## gaseous GeH3(NMe2)
PBE0-D3(BJ) results
shortest Ge-H distance (centre to ligand): 1.527 Å
longest Ge-H distance (centre to ligand): 1.542 Å
Ge-N distance (centre to ligand): 1.836 Å
intrinsic atomic orbital charge on the central Ge: 0.62 e
Bader charge on the central Ge: 1.59 e